Relaxed structures from a DFT study of a neutral Sb atom on As's site in clean AlAs(001)-c(4×4)β

They can include metastable forms and reference structures, such as a clean host or a free molecule. Learned potentials proposed many of the starting structures, and made any amorphous part.

A slab (Al48As61H12Sb), relaxed in r2SCAN+rVV10 with the first 28 atoms held:
122
Lattice="11.331 0 0 0 11.331 0 0 0 32.5" pbc="T T F"
H 3.426 0.594 6
H 9.092 0.594 6
H 5.072 2.239 6
H 10.737 2.239 6
H 0.594 3.426 6
H 6.259 3.426 6
H 3.426 6.259 6
H 9.092 6.259 6
H 5.072 7.904 6
H 10.737 7.904 6
H 0.594 9.092 6
H 6.259 9.092 6
As 4.249 1.416 6.994
As 9.915 1.416 6.994
As 1.416 4.249 6.994
As 7.082 4.249 6.994
As 4.249 7.082 6.994
As 9.915 7.082 6.994
As 1.416 9.915 6.994
As 7.082 9.915 6.994
Al 0 0 8.41
Al 5.665 0 8.41
Al 2.833 2.833 8.41
Al 8.498 2.833 8.41
Al 0 5.665 8.41
Al 5.665 5.665 8.41
Al 2.833 8.498 8.41
Al 8.498 8.498 8.41
As 1.43 1.382 9.822
As 7.095 1.381 9.83
As 4.214 4.262 9.831
As 9.88 4.262 9.824
As 1.43 7.047 9.83
As 7.095 7.047 9.822
As 4.214 9.928 9.824
As 9.88 9.928 9.831
Al 5.638 2.804 11.221
Al 11.304 2.803 11.209
Al 5.638 8.469 11.208
Al 11.303 8.469 11.221
Al 2.772 5.606 11.282
Al 8.438 5.606 11.268
Al 2.772 11.272 11.269
Al 8.438 11.272 11.282
As 4.211 1.378 12.642
As 9.887 1.389 12.642
As 9.875 7.043 12.641
As 4.222 7.054 12.641
As 1.356 4.189 12.68
As 7.033 4.2 12.68
As 1.367 9.865 12.681
As 7.022 9.854 12.68
Al 2.793 2.779 14.077
Al 8.475 2.797 14.077
Al 5.624 5.637 14.077
Al 11.269 5.619 14.077
Al 8.456 8.442 14.078
Al 2.811 8.461 14.077
Al 5.605 11.283 14.077
Al 11.287 11.301 14.077
As 1.377 1.372 15.509
As 7.043 1.371 15.456
As 4.207 4.212 15.474
As 9.868 4.212 15.53
As 1.377 7.037 15.457
As 7.043 7.037 15.516
As 4.207 9.873 15.53
As 9.868 9.873 15.475
Al 5.632 2.785 16.868
Al 11.298 2.786 16.94
Al 2.78 5.627 16.876
Al 5.633 8.45 16.949
Al 11.299 8.451 16.869
Al 2.781 11.293 16.947
Al 8.447 11.294 16.876
Al 8.446 5.629 16.956
As 9.851 1.344 18.317
As 4.23 1.407 18.317
As 1.405 4.228 18.323
As 7.012 4.172 18.334
As 4.175 7.014 18.33
As 9.907 7.067 18.329
As 1.342 9.849 18.323
As 7.065 9.904 18.335
Al 8.444 2.758 19.742
Al 5.545 5.546 19.742
Al 11.319 5.636 19.742
Al 2.76 8.442 19.742
Al 8.535 8.532 19.742
Al 5.635 11.321 19.742
Al 2.867 2.864 19.75
Al 11.213 11.215 19.75
As 7.04 7.039 20.931
As 9.919 4.16 21.088
As 4.16 9.92 21.088
As 7.04 1.374 21.221
As 1.375 7.039 21.221
Sb 1.374 1.374 21.265
As 4.199 4.199 21.346
As 9.88 9.881 21.346
Al 8.443 5.633 22.27
Al 5.635 8.446 22.269
Al 8.544 0.15 22.732
Al 5.536 2.598 22.731
Al 2.598 5.534 22.732
Al 0.15 8.544 22.732
Al 11.193 2.887 22.775
Al 2.887 11.193 22.775
As 7.09 4.336 23.814
As 9.743 6.988 23.811
As 4.336 7.091 23.81
As 6.989 9.744 23.812
As 4.18 1.264 24.299
As 9.9 1.485 24.299
As 1.263 4.179 24.299
As 1.485 9.901 24.298
As 6.13 6.132 25.246
As 7.951 7.95 25.247
As 8.81 3.433 25.359
As 10.648 5.272 25.359
As 3.431 8.807 25.358
As 5.27 10.646 25.358

A slab (Al48As61H12Sb), relaxed in r2SCAN+rVV10 with the first 28 atoms held:
122
Lattice="11.331 0 0 0 11.331 0 0 0 32.5" pbc="T T F"
H 3.426 0.594 6
H 9.092 0.594 6
H 5.072 2.239 6
H 10.737 2.239 6
H 0.594 3.426 6
H 6.259 3.426 6
H 3.426 6.259 6
H 9.092 6.259 6
H 5.072 7.904 6
H 10.737 7.904 6
H 0.594 9.092 6
H 6.259 9.092 6
As 4.249 1.416 6.994
As 9.915 1.416 6.994
As 1.416 4.249 6.994
As 7.082 4.249 6.994
As 4.249 7.082 6.994
As 9.915 7.082 6.994
As 1.416 9.915 6.994
As 7.082 9.915 6.994
Al 0 0 8.41
Al 5.665 0 8.41
Al 2.833 2.833 8.41
Al 8.498 2.833 8.41
Al 0 5.665 8.41
Al 5.665 5.665 8.41
Al 2.833 8.498 8.41
Al 8.498 8.498 8.41
As 1.429 1.38 9.826
As 7.094 1.385 9.828
As 4.217 4.261 9.83
As 9.877 4.264 9.823
As 1.43 7.048 9.829
As 7.097 7.044 9.823
As 4.213 9.928 9.824
As 9.881 9.928 9.831
Al 5.636 2.802 11.225
Al 11.296 2.803 11.207
Al 5.635 8.464 11.205
Al 11.305 8.471 11.223
Al 2.777 5.607 11.277
Al 8.439 5.607 11.275
Al 2.772 11.269 11.275
Al 8.44 11.278 11.277
As 4.212 1.374 12.648
As 9.882 1.39 12.649
As 9.88 7.046 12.646
As 4.22 7.053 12.646
As 1.354 4.193 12.664
As 7.032 4.199 12.686
As 1.368 9.861 12.691
As 7.022 9.855 12.661
Al 2.773 2.777 14.064
Al 8.468 2.795 14.089
Al 5.623 5.635 14.082
Al 11.289 5.625 14.073
Al 2.809 8.453 14.092
Al 8.458 8.462 14.066
Al 5.61 11.266 14.072
Al 11.287 11.303 14.084
As 7.044 1.341 15.461
As 1.377 1.371 15.516
As 4.175 4.213 15.458
As 9.895 4.211 15.513
As 1.378 7.037 15.49
As 7.041 7.066 15.497
As 4.206 9.872 15.537
As 9.87 9.877 15.485
Al 5.533 2.703 16.817
Al 2.777 5.61 16.909
Al 8.526 5.71 16.891
Al 11.311 8.481 16.899
Al 8.464 11.292 16.908
Al 11.301 2.787 16.954
Al 5.634 8.454 16.96
Al 2.771 11.28 16.959
As 4.151 7.041 18.344
As 9.907 1.317 18.356
As 4.177 1.383 18.36
As 1.406 4.201 18.362
Sb 7.012 4.169 18.362
As 9.932 7.094 18.352
As 1.341 9.876 18.365
As 7.064 9.905 18.35
Al 2.782 2.785 19.838
Al 11.322 5.63 19.758
Al 2.751 8.457 19.761
Al 8.537 8.544 19.76
Al 5.632 11.317 19.756
Al 11.305 11.283 19.843
Al 8.536 2.673 19.851
Al 5.447 5.618 19.85
As 7.038 7.068 20.986
As 9.977 4.141 21.145
As 4.141 9.941 21.108
As 1.374 7.036 21.24
As 7.039 1.337 21.273
As 1.373 1.377 21.253
As 4.135 4.172 21.386
As 9.904 9.904 21.352
Al 8.452 5.615 22.285
Al 5.626 8.485 22.312
Al 5.53 2.606 22.745
Al 11.314 2.798 22.727
Al 0.134 8.54 22.737
Al 2.794 11.286 22.688
Al 8.55 0.119 22.77
Al 2.583 5.535 22.77
As 7.093 4.324 23.824
As 9.743 6.975 23.827
As 4.322 7.104 23.825
As 6.98 9.755 23.869
As 4.122 1.289 24.264
As 9.954 1.459 24.273
As 1.291 4.14 24.314
As 1.455 9.948 24.252
As 8.844 3.386 25.336
As 10.666 5.227 25.349
As 6.12 6.124 25.256
As 7.943 7.93 25.274
As 3.381 8.853 25.335
As 5.208 10.694 25.355

A slab (Al48As61H12Sb), relaxed in r2SCAN+rVV10 with the first 28 atoms held:
122
Lattice="11.331 0 0 0 11.331 0 0 0 32.5" pbc="T T F"
H 3.426 0.594 6
H 9.092 0.594 6
H 5.072 2.239 6
H 10.737 2.239 6
H 0.594 3.426 6
H 6.259 3.426 6
H 3.426 6.259 6
H 9.092 6.259 6
H 5.072 7.904 6
H 10.737 7.904 6
H 0.594 9.092 6
H 6.259 9.092 6
As 4.249 1.416 6.994
As 9.915 1.416 6.994
As 1.416 4.249 6.994
As 7.082 4.249 6.994
As 4.249 7.082 6.994
As 9.915 7.082 6.994
As 1.416 9.915 6.994
As 7.082 9.915 6.994
Al 0 0 8.41
Al 5.665 0 8.41
Al 2.833 2.833 8.41
Al 8.498 2.833 8.41
Al 0 5.665 8.41
Al 5.665 5.665 8.41
Al 2.833 8.498 8.41
Al 8.498 8.498 8.41
As 1.433 1.38 9.825
As 7.092 1.383 9.828
As 4.215 4.259 9.83
As 9.88 4.264 9.824
As 1.428 7.047 9.829
As 7.096 7.047 9.824
As 4.213 9.932 9.823
As 9.88 9.927 9.831
Al 5.638 2.804 11.225
Al 11.308 2.807 11.207
Al 5.639 8.476 11.204
Al 11.302 8.467 11.223
Al 2.77 5.6 11.276
Al 8.44 5.607 11.273
Al 2.772 11.269 11.277
Al 8.432 11.27 11.276
As 9.883 1.389 12.624
As 9.877 7.044 12.65
As 4.219 7.054 12.621
As 4.214 1.376 12.65
As 1.355 4.192 12.687
As 7.034 4.2 12.685
As 1.366 9.858 12.687
As 7.022 9.856 12.684
Al 2.792 2.777 14.081
Al 8.488 2.794 14.071
Al 11.273 5.623 14.092
Al 5.622 5.655 14.063
Al 2.807 8.436 14.073
Al 8.456 8.445 14.085
Al 5.61 11.285 14.09
Al 11.269 11.301 14.064
As 1.347 1.372 15.491
As 7.073 1.368 15.462
As 4.201 4.241 15.456
As 9.868 4.212 15.536
As 1.376 7.035 15.49
As 7.043 7.037 15.52
As 4.208 9.843 15.512
As 9.869 9.874 15.485
Al 5.698 2.867 16.813
Al 2.779 5.613 16.909
Al 11.286 8.454 16.899
Al 2.701 11.21 16.882
Al 8.468 11.294 16.909
Al 11.291 2.786 16.954
Al 8.456 5.64 16.964
Al 5.633 8.444 16.96
As 4.176 7.012 18.346
As 9.903 7.064 18.349
As 7.091 9.876 18.349
As 9.878 1.343 18.358
Sb 4.203 1.413 18.362
As 1.378 4.224 18.362
As 7.038 4.198 18.353
As 1.313 9.848 18.368
Al 8.452 2.758 19.758
Al 5.537 5.542 19.76
Al 11.302 5.64 19.763
Al 2.762 8.44 19.757
Al 8.551 8.525 19.766
Al 5.717 11.238 19.843
Al 11.287 11.295 19.839
Al 2.701 2.869 19.928
As 7.037 7.037 20.963
As 9.938 4.135 21.115
As 4.139 9.91 21.133
As 1.374 7.036 21.238
As 1.34 1.372 21.282
As 7.073 1.374 21.271
As 4.174 4.208 21.384
As 9.905 9.906 21.354
Al 8.452 5.616 22.29
Al 5.62 8.436 22.312
Al 5.531 2.608 22.74
Al 11.263 2.791 22.723
Al 0.144 8.546 22.735
Al 2.794 11.286 22.694
Al 8.57 0.143 22.772
Al 2.604 5.553 22.767
As 7.095 4.326 23.834
As 9.75 6.981 23.822
As 6.984 9.752 23.83
As 4.325 7.101 23.864
As 4.129 1.291 24.26
As 9.953 1.462 24.312
As 1.282 4.136 24.272
As 1.46 9.949 24.26
As 10.682 5.236 25.339
As 6.14 6.128 25.277
As 7.953 7.948 25.262
As 5.23 10.696 25.336
As 8.846 3.404 25.351
As 3.393 8.87 25.351

A slab (Al48As61H12Sb), relaxed in r2SCAN+rVV10 with the first 28 atoms held:
122
Lattice="11.331 0 0 0 11.331 0 0 0 32.5" pbc="T T F"
H 3.426 0.594 6
H 9.092 0.594 6
H 5.072 2.239 6
H 10.737 2.239 6
H 0.594 3.426 6
H 6.259 3.426 6
H 3.426 6.259 6
H 9.092 6.259 6
H 5.072 7.904 6
H 10.737 7.904 6
H 0.594 9.092 6
H 6.259 9.092 6
As 4.249 1.416 6.994
As 9.915 1.416 6.994
As 1.416 4.249 6.994
As 7.082 4.249 6.994
As 4.249 7.082 6.994
As 9.915 7.082 6.994
As 1.416 9.915 6.994
As 7.082 9.915 6.994
Al 0 0 8.41
Al 5.665 0 8.41
Al 2.833 2.833 8.41
Al 8.498 2.833 8.41
Al 0 5.665 8.41
Al 5.665 5.665 8.41
Al 2.833 8.498 8.41
Al 8.498 8.498 8.41
As 1.429 1.382 9.831
As 7.096 1.381 9.817
As 4.214 4.26 9.834
As 9.88 4.262 9.828
As 1.431 7.046 9.817
As 7.095 7.047 9.828
As 4.214 9.928 9.828
As 9.882 9.928 9.834
Al 5.636 2.786 11.212
Al 11.301 2.805 11.221
Al 5.637 8.469 11.215
Al 11.321 8.471 11.211
Al 2.755 5.602 11.273
Al 8.437 5.606 11.276
Al 2.774 11.27 11.281
Al 8.44 11.288 11.273
As 9.908 7.041 12.627
As 4.19 7.056 12.628
As 4.214 1.375 12.657
As 9.884 1.39 12.657
As 1.354 4.191 12.695
As 7.035 4.169 12.667
As 1.369 9.862 12.695
As 7.02 9.883 12.668
Al 5.54 5.555 14.013
Al 8.54 8.524 14.013
Al 2.779 2.765 14.093
Al 8.468 2.79 14.105
Al 11.275 5.624 14.104
Al 2.804 8.454 14.104
Al 5.611 11.288 14.105
Al 11.3 11.313 14.093
As 1.377 1.371 15.533
As 7.042 1.371 15.504
As 4.178 4.183 15.503
As 1.377 7.036 15.504
Sb 7.044 7.036 15.54
As 9.896 9.901 15.503
As 9.893 4.186 15.552
As 4.181 9.897 15.551
Al 5.615 2.779 16.914
Al 2.776 5.61 16.921
Al 11.303 8.467 16.915
Al 8.464 11.298 16.921
Al 11.308 2.774 16.971
Al 2.771 11.303 16.978
Al 8.528 5.545 17.071
Al 5.552 8.531 17.062
As 9.878 1.341 18.374
As 4.203 1.407 18.374
As 7.01 4.139 18.396
As 1.406 4.2 18.379
As 4.143 7.011 18.391
As 9.939 7.068 18.391
As 1.34 9.875 18.379
As 7.067 9.935 18.396
Al 5.63 0.009 19.793
Al 8.449 2.737 19.793
Al 2.789 2.785 19.85
Al 5.539 5.539 19.776
Al 0.008 5.631 19.793
Al 2.741 8.446 19.793
Al 8.54 8.537 19.776
Al 11.29 11.291 19.85
As 7.04 7.038 20.967
As 9.942 4.136 21.12
As 4.137 9.941 21.12
As 1.374 1.373 21.255
As 7.04 1.373 21.278
As 1.375 7.038 21.279
As 4.174 4.173 21.362
As 9.905 9.905 21.362
Al 8.457 5.618 22.295
Al 5.622 8.459 22.293
Al 11.288 2.789 22.701
Al 2.791 11.288 22.701
Al 8.549 0.132 22.761
Al 5.529 2.614 22.76
Al 2.615 5.527 22.76
Al 0.133 8.549 22.76
As 7.098 4.33 23.838
As 9.748 6.979 23.835
As 4.332 7.098 23.835
As 6.98 9.747 23.837
As 4.124 1.289 24.274
As 9.954 1.457 24.274
As 1.291 4.122 24.274
As 1.458 9.954 24.273
As 8.857 3.39 25.341
As 10.689 5.223 25.34
As 6.133 6.133 25.271
As 7.947 7.945 25.271
As 3.39 8.854 25.339
As 5.222 10.687 25.34

A slab (Al48As61H12Sb), relaxed in r2SCAN+rVV10 with the first 28 atoms held:
122
Lattice="11.331 0 0 0 11.331 0 0 0 32.5" pbc="T T F"
H 3.426 0.594 6
H 9.092 0.594 6
H 5.072 2.239 6
H 10.737 2.239 6
H 0.594 3.426 6
H 6.259 3.426 6
H 3.426 6.259 6
H 9.092 6.259 6
H 5.072 7.904 6
H 10.737 7.904 6
H 0.594 9.092 6
H 6.259 9.092 6
As 4.249 1.416 6.994
As 9.915 1.416 6.994
As 1.416 4.249 6.994
As 7.082 4.249 6.994
As 4.249 7.082 6.994
As 9.915 7.082 6.994
As 1.416 9.915 6.994
As 7.082 9.915 6.994
Al 0 0 8.41
Al 5.665 0 8.41
Al 2.833 2.833 8.41
Al 8.498 2.833 8.41
Al 0 5.665 8.41
Al 5.665 5.665 8.41
Al 2.833 8.498 8.41
Al 8.498 8.498 8.41
As 1.427 1.381 9.829
As 7.095 1.381 9.833
As 4.214 4.262 9.835
As 9.879 4.264 9.812
As 1.429 7.047 9.833
As 7.095 7.049 9.826
As 4.213 9.93 9.811
As 9.88 9.928 9.836
Al 5.636 2.803 11.226
Al 11.285 2.804 11.204
Al 5.639 8.488 11.201
Al 11.304 8.468 11.229
Al 2.772 5.605 11.287
Al 8.454 5.608 11.262
Al 2.77 11.254 11.264
Al 8.437 11.273 11.289
As 4.216 1.347 12.631
As 4.217 7.084 12.626
As 9.881 1.388 12.657
As 1.326 4.195 12.669
As 7.06 4.197 12.668
As 9.877 7.046 12.655
As 1.366 9.861 12.696
As 7.023 9.856 12.693
Al 2.709 2.695 14.014
Al 5.704 5.721 14.014
Al 8.472 2.794 14.104
Al 11.266 5.625 14.104
Al 2.807 8.459 14.103
Al 8.47 8.457 14.095
Al 5.61 11.281 14.104
Al 11.274 11.289 14.094
As 1.35 1.345 15.535
As 7.069 1.344 15.501
Sb 4.204 4.212 15.501
As 1.349 7.064 15.502
As 7.069 7.064 15.54
As 9.869 9.875 15.503
As 9.866 4.212 15.552
As 4.206 9.872 15.552
Al 11.286 8.48 16.92
Al 8.475 11.283 16.927
Al 5.697 2.701 16.997
Al 11.291 2.787 16.968
Al 8.448 5.628 16.981
Al 2.694 5.694 17.006
Al 5.631 8.453 16.974
Al 2.782 11.287 16.975
As 9.878 1.344 18.376
As 4.2 1.377 18.4
As 1.373 4.199 18.407
As 7.041 4.174 18.397
As 4.175 7.045 18.392
As 9.904 7.065 18.364
As 1.34 9.876 18.381
As 7.062 9.902 18.369
Al 8.466 2.758 19.795
Al 5.536 5.538 19.775
Al 11.296 5.631 19.794
Al 2.759 8.465 19.795
Al 8.537 8.536 19.773
Al 5.628 11.3 19.793
Al 2.786 2.785 19.855
Al 11.293 11.296 19.851
As 7.037 7.037 20.97
As 9.938 4.138 21.151
As 4.136 9.941 21.15
As 1.373 1.374 21.262
As 7.04 1.37 21.253
As 1.369 7.04 21.254
As 4.173 4.174 21.361
As 9.903 9.905 21.357
Al 8.446 5.62 22.307
Al 5.622 8.451 22.306
Al 5.531 2.605 22.749
Al 11.294 2.789 22.716
Al 2.788 11.295 22.716
Al 8.547 0.137 22.751
Al 2.604 5.531 22.75
Al 0.136 8.548 22.751
As 7.091 4.325 23.844
As 9.748 6.981 23.837
As 4.324 7.093 23.84
As 6.981 9.75 23.839
As 4.13 1.296 24.282
As 9.949 1.454 24.277
As 1.295 4.13 24.282
As 1.452 9.95 24.276
As 8.855 3.39 25.343
As 10.686 5.225 25.342
As 6.128 6.131 25.276
As 7.945 7.946 25.273
As 3.388 8.854 25.341
As 5.222 10.686 25.342

A slab (Al48As61H12Sb), relaxed in r2SCAN+rVV10 with the first 28 atoms held:
122
Lattice="11.331 0 0 0 11.331 0 0 0 32.5" pbc="T T F"
H 3.426 0.594 6
H 9.092 0.594 6
H 5.072 2.239 6
H 10.737 2.239 6
H 0.594 3.426 6
H 6.259 3.426 6
H 3.426 6.259 6
H 9.092 6.259 6
H 5.072 7.904 6
H 10.737 7.904 6
H 0.594 9.092 6
H 6.259 9.092 6
As 4.249 1.416 6.994
As 9.915 1.416 6.994
As 1.416 4.249 6.994
As 7.082 4.249 6.994
As 4.249 7.082 6.994
As 9.915 7.082 6.994
As 1.416 9.915 6.994
As 7.082 9.915 6.994
Al 0 0 8.41
Al 5.665 0 8.41
Al 2.833 2.833 8.41
Al 8.498 2.833 8.41
Al 0 5.665 8.41
Al 5.665 5.665 8.41
Al 2.833 8.498 8.41
Al 8.498 8.498 8.41
As 1.43 1.381 9.83
As 7.093 1.381 9.832
As 4.214 4.263 9.819
As 9.88 4.262 9.828
As 1.43 7.048 9.832
As 7.095 7.047 9.828
As 4.214 9.928 9.829
As 9.879 9.929 9.819
Al 5.621 2.801 11.212
Al 11.301 2.805 11.217
Al 5.637 8.469 11.219
Al 11.306 8.486 11.211
Al 2.787 5.608 11.273
Al 8.439 5.605 11.276
Al 2.773 11.271 11.281
Al 8.434 11.256 11.273
As 9.885 1.361 12.63
As 9.874 7.074 12.627
As 4.213 1.376 12.657
As 1.382 4.191 12.67
As 7.003 4.201 12.667
As 4.221 7.054 12.654
As 1.369 9.862 12.695
As 7.02 9.855 12.693
Al 8.388 2.714 14.022
Al 0.019 5.707 14.021
Al 2.795 2.778 14.095
Al 5.618 5.636 14.097
Al 8.457 8.448 14.097
Al 2.82 8.467 14.102
Al 5.598 11.273 14.102
Al 11.287 11.297 14.095
As 1.402 1.345 15.529
As 7.016 1.346 15.507
As 4.203 4.21 15.499
As 1.403 7.063 15.508
As 7.016 7.063 15.535
As 9.869 9.875 15.499
Sb 9.866 4.214 15.56
As 4.206 9.873 15.554
Al 5.609 2.785 16.914
Al 2.784 5.609 16.921
Al 11.297 8.473 16.914
Al 8.464 11.29 16.921
Al 5.621 8.462 16.977
Al 2.794 11.28 16.978
Al 0.049 2.703 17.054
Al 8.359 5.714 17.072
As 9.876 1.31 18.401
As 4.203 1.407 18.373
As 1.438 4.202 18.407
As 6.978 4.172 18.395
As 4.174 7.014 18.363
As 9.906 7.099 18.39
As 1.34 9.875 18.379
As 7.064 9.904 18.368
Al 8.448 2.76 19.771
Al 5.517 5.54 19.796
Al 11.317 5.632 19.771
Al 2.759 8.445 19.769
Al 8.539 8.56 19.796
Al 5.632 11.321 19.768
Al 2.807 2.784 19.873
Al 11.292 11.274 19.872
As 7.037 7.041 20.969
As 9.939 4.139 21.114
As 4.138 9.94 21.112
As 7.04 1.374 21.248
As 1.374 7.038 21.248
As 1.376 1.371 21.262
As 4.173 4.173 21.39
As 9.904 9.905 21.39
Al 8.456 5.619 22.293
Al 5.619 8.461 22.294
Al 11.285 2.793 22.699
Al 2.795 11.283 22.701
Al 8.543 0.148 22.757
Al 5.54 2.604 22.758
Al 2.599 5.534 22.757
Al 0.143 8.538 22.758
As 7.103 4.326 23.837
As 9.751 6.974 23.834
As 4.325 7.1 23.832
As 6.978 9.754 23.834
As 4.132 1.284 24.272
As 9.947 1.466 24.273
As 1.282 4.129 24.274
As 1.463 9.946 24.271
As 8.854 3.395 25.348
As 10.684 5.226 25.347
As 6.131 6.133 25.262
As 7.948 7.947 25.262
As 3.394 8.851 25.343
As 5.225 10.684 25.345

A slab (Al48As61H12Sb), relaxed in r2SCAN+rVV10 with the first 28 atoms held:
122
Lattice="11.331 0 0 0 11.331 0 0 0 32.5" pbc="T T F"
H 3.426 0.594 6
H 9.092 0.594 6
H 5.072 2.239 6
H 10.737 2.239 6
H 0.594 3.426 6
H 6.259 3.426 6
H 3.426 6.259 6
H 9.092 6.259 6
H 5.072 7.904 6
H 10.737 7.904 6
H 0.594 9.092 6
H 6.259 9.092 6
As 4.249 1.416 6.994
As 9.915 1.416 6.994
As 1.416 4.249 6.994
As 7.082 4.249 6.994
As 4.249 7.082 6.994
As 9.915 7.082 6.994
As 1.416 9.915 6.994
As 7.082 9.915 6.994
Al 0 0 8.41
Al 5.665 0 8.41
Al 2.833 2.833 8.41
Al 8.498 2.833 8.41
Al 0 5.665 8.41
Al 5.665 5.665 8.41
Al 2.833 8.498 8.41
Al 8.498 8.498 8.41
As 1.431 1.38 9.813
As 7.095 1.381 9.834
As 4.214 4.262 9.835
As 9.881 4.263 9.827
As 1.429 7.047 9.834
As 7.096 7.046 9.811
As 4.214 9.926 9.827
As 9.88 9.928 9.835
Al 5.638 2.802 11.226
Al 11.319 2.807 11.203
Al 5.635 8.452 11.201
Al 11.303 8.47 11.229
Al 2.772 5.605 11.289
Al 8.441 5.621 11.263
Al 2.757 11.266 11.264
Al 8.436 11.273 11.287
As 4.185 1.378 12.631
As 9.912 1.387 12.629
As 1.355 4.194 12.695
As 7.03 4.226 12.668
As 9.879 7.044 12.655
As 4.218 7.052 12.654
As 7.024 9.825 12.667
As 1.367 9.859 12.696
Al 8.552 2.876 14.022
Al 5.528 11.202 14.023
Al 2.787 2.777 14.095
Al 5.622 5.639 14.097
Al 11.284 5.637 14.102
Al 2.796 8.441 14.102
Al 8.457 8.438 14.097
Al 11.292 11.301 14.095
As 1.377 1.371 15.531
Sb 7.044 1.369 15.506
As 4.176 4.236 15.496
As 1.377 7.036 15.507
As 7.042 7.036 15.537
As 9.897 9.847 15.496
As 9.894 4.238 15.557
As 4.18 9.845 15.557
Al 2.769 5.621 16.927
Al 11.31 8.455 16.92
Al 11.301 2.785 16.968
Al 5.53 2.866 16.996
Al 8.444 5.632 16.982
Al 5.635 8.445 16.975
Al 8.55 11.21 17.005
Al 2.777 11.291 16.975
As 9.91 1.343 18.403
As 4.171 1.405 18.402
As 1.405 4.199 18.381
As 7.013 4.201 18.396
As 4.177 7.014 18.365
As 9.904 7.065 18.365
As 1.341 9.875 18.381
As 7.064 9.873 18.397
Al 8.447 2.755 19.773
Al 5.538 5.557 19.797
Al 11.316 5.63 19.771
Al 2.763 8.447 19.771
Al 8.541 8.519 19.797
Al 5.632 11.321 19.773
Al 2.768 2.785 19.874
Al 11.312 11.292 19.874
As 7.04 7.038 21.001
As 9.94 4.136 21.119
As 4.138 9.941 21.12
As 7.04 1.372 21.25
As 1.374 7.038 21.246
As 1.374 1.373 21.29
As 4.171 4.176 21.366
As 9.908 9.901 21.367
Al 8.461 5.61 22.307
Al 5.618 8.467 22.306
Al 5.532 2.607 22.75
Al 11.279 2.794 22.713
Al 2.799 11.283 22.714
Al 8.547 0.138 22.751
Al 2.604 5.534 22.752
Al 0.144 8.543 22.751
As 7.098 4.321 23.843
As 9.755 6.977 23.839
As 4.325 7.1 23.838
As 6.981 9.755 23.843
As 4.134 1.289 24.278
As 9.946 1.458 24.278
As 1.287 4.131 24.276
As 1.461 9.946 24.276
As 10.684 5.223 25.349
As 6.13 6.13 25.267
As 7.948 7.945 25.267
As 3.395 8.853 25.348
As 8.851 3.39 25.352
As 5.227 10.687 25.352

A slab (Al48As61H12Sb), relaxed in r2SCAN+rVV10 with the first 28 atoms held:
122
Lattice="11.331 0 0 0 11.331 0 0 0 32.5" pbc="T T F"
H 3.426 0.594 6
H 9.092 0.594 6
H 5.072 2.239 6
H 10.737 2.239 6
H 0.594 3.426 6
H 6.259 3.426 6
H 3.426 6.259 6
H 9.092 6.259 6
H 5.072 7.904 6
H 10.737 7.904 6
H 0.594 9.092 6
H 6.259 9.092 6
As 4.249 1.416 6.994
As 9.915 1.416 6.994
As 1.416 4.249 6.994
As 7.082 4.249 6.994
As 4.249 7.082 6.994
As 9.915 7.082 6.994
As 1.416 9.915 6.994
As 7.082 9.915 6.994
Al 0 0 8.41
Al 5.665 0 8.41
Al 2.833 2.833 8.41
Al 8.498 2.833 8.41
Al 0 5.665 8.41
Al 5.665 5.665 8.41
Al 2.833 8.498 8.41
Al 8.498 8.498 8.41
As 1.429 1.382 9.83
As 7.096 1.38 9.816
As 4.216 4.262 9.834
As 9.879 4.263 9.828
As 1.431 7.046 9.817
As 7.095 7.047 9.829
As 4.214 9.928 9.828
As 9.88 9.926 9.834
Al 5.655 2.805 11.211
Al 11.302 2.804 11.217
Al 5.636 8.47 11.219
Al 11.303 8.452 11.212
Al 2.774 5.621 11.273
Al 8.439 5.605 11.279
Al 2.772 11.271 11.278
Al 8.422 11.269 11.273
As 4.245 1.373 12.629
As 9.853 1.392 12.63
As 1.353 4.221 12.67
As 7.033 4.199 12.693
As 9.876 7.042 12.655
As 4.221 7.054 12.655
As 1.371 9.831 12.669
As 7.022 9.854 12.693
Al 2.874 2.858 14.011
Al 11.206 11.22 14.012
Al 8.464 2.794 14.104
Al 5.635 5.648 14.094
Al 11.271 5.628 14.105
Al 2.808 8.45 14.105
Al 8.445 8.431 14.095
Al 5.615 11.284 14.104
Sb 1.378 1.37 15.535
As 7.042 1.371 15.504
As 4.23 4.235 15.503
As 1.377 7.036 15.505
As 7.043 7.036 15.538
As 9.844 9.848 15.503
As 9.841 4.237 15.551
As 4.233 9.846 15.551
Al 5.618 2.783 16.914
Al 2.78 5.613 16.921
Al 11.299 8.464 16.915
Al 8.46 11.294 16.921
Al 8.434 5.64 16.985
Al 5.646 8.436 16.978
Al 11.214 2.869 17.055
Al 2.866 11.207 17.063
As 9.847 1.34 18.401
As 4.235 1.408 18.401
As 1.407 4.231 18.406
As 7.011 4.172 18.368
As 4.176 7.012 18.363
As 9.906 7.067 18.363
As 1.339 9.843 18.407
As 7.066 9.902 18.368
Al 8.428 2.759 19.792
Al 5.537 5.538 19.773
Al 11.317 5.651 19.793
Al 2.762 8.425 19.793
Al 8.542 8.539 19.773
Al 5.651 11.318 19.792
Al 2.787 2.783 19.853
Al 11.292 11.293 19.853
As 7.04 7.038 20.966
As 9.937 4.141 21.12
As 4.141 9.937 21.119
As 1.374 1.373 21.258
As 7.04 1.373 21.277
As 1.375 7.038 21.278
As 4.174 4.172 21.362
As 9.905 9.905 21.362
Al 8.455 5.62 22.298
Al 5.624 8.456 22.297
Al 11.286 2.792 22.7
Al 2.794 11.285 22.7
Al 8.554 0.138 22.76
Al 5.525 2.608 22.759
Al 2.609 5.522 22.76
Al 0.139 8.553 22.759
As 7.096 4.327 23.837
As 9.751 6.98 23.834
As 4.328 7.096 23.834
As 6.982 9.75 23.836
As 4.121 1.288 24.277
As 9.957 1.459 24.277
As 1.289 4.119 24.277
As 1.459 9.957 24.276
As 8.856 3.391 25.341
As 10.688 5.223 25.34
As 6.132 6.133 25.269
As 7.948 7.946 25.269
As 3.391 8.853 25.339
As 5.223 10.686 25.341
